Calculated properties

According to r2SCAN shifted to the HSE06 gap, Cs2NaC6N9 [P63/m] has a n(0) of 1.69, an ε_∞ of 2.86, a RI at 589 nm of 1.72, a long-wavelength refractive-index anisotropy of 0.476, a 589 nm birefringence of 0.516 and a ν_d of 36.
According to DFT (r2SCAN), CuAuSeS3 [P21/m] has a m_e* (⊥ ab) of 0.29 mₑ, an electron effective mass m_e* along the a direction of 0.82 mₑ and an electron effective mass along b of 2.7 mₑ.
At the r2SCAN+U level, Ni2P5O15 [P2/c] shows a net magnetic moment μ of 0.23 Bohr magnetons per atom.
At the DFT (r2SCAN) level, tetragonal Sr2NpO2N2 [I4/mmm] shows a net magnetic moment μ of 0.00 Bohr magnetons per atom.
According to r2SCAN+rVV10, orthorhombic Cs2MnZrSe4 [Fddd] has an average Bader volume per Cs atom of 40.9 Å3, an average Bader volume per Mn atom of 15.2 Å3, an average Bader volume per Zr atom of 15.7 Å3 and an average Bader volume per Se atom of 43.5 Å3.
At the DFT (r2SCAN) level, rhombohedral Na4LiNp3N8 [R-3m] shows a calculated band gap of 0.91 eV.
At the DFT (r2SCAN) level, tetragonal LaNiPdGe2 [P4/nmm] shows a stiffness coefficient c11 of 193 GPa, a stiffness coefficient c12 of 60.5 GPa, a stiffness coefficient c13 of 98.4 GPa, a stiffness coefficient c33 of 182 GPa, a stiffness coefficient c44 of 69.1 GPa and a stiffness coefficient c66 of 33.6 GPa.
At the DFT (r2SCAN) level, tetragonal Li2CaPaSe4 [I-4m2] shows a Ca-site V_zz of 0.64 ×10²¹ V/m², a Ca quadrupolar asymmetry parameter η_Q of 0.00, a magnitude of the Ca quadrupole coupling constant of 0.633 MHz and a Ca NQR frequency ν_NQR (highest line) of 0.136 MHz.